First-principles data

O2Se [Pmc21], -1% (010) biaxial strain by GAM -> mean electron effective mass 1.36 m_e